First-principles data

Crystal & Symmetry & Case & Theory & Remark & Result \\
\hline
alpha-Al2O3 & R-3c & interstitial Mo, net spin 2 μB at charge +2 and 1 μB at charge +1 & HISS & such values missed their lab check & Franck–Condon relaxation energy in charge state +2 after a vertical transition from charge state +1 1.17 eV; Huang–Rhys factor in charge state +2, starting from the geometry of charge state +1 13; ħω_eff, charge state q = +2, along the +2/+1 configuration coordinate 82 meV; Franck–Condon relaxation energy in charge state +1 after a vertical transition from charge state +2 1.17 eV; Huang–Rhys factor in charge state +1, starting from the geometry of charge state +2 13; ħω_eff, charge state q = +1, along the +2/+1 configuration coordinate 82 meV \\
HfZrO₄ & Pc & Y_Zr-Hᵢ associate, total magnetization (μB): 1 for q = +1, 0 for q = 0, metastable minimum for q = 0 & DD-r2SCAN & the same atoms are lower as another defect; from an extrapolated curve; such values missed their lab check & Franck–Condon relaxation energy in charge state +1 after a vertical transition from charge state 0 1.13 eV; Huang–Rhys factor in charge state +1, starting from the geometry of charge state 0 34 \\